Simulation summary

With r2SCAN meta-GGA, we obtain for Cs2Li3GaS4 in Ibam a formation energy from the elements of -1.46 eV atom⁻¹. Calculations on MnZrNbO6 in P42nm with r2SCAN+U yield a formation energy from the elements of -2.96 eV atom⁻¹.